DFT results

CdHgTe$_2$ (space group No. 160)
functional: WC
computed HOMO-LUMO energy gap ΔE$_{HL}$: 0.120 eV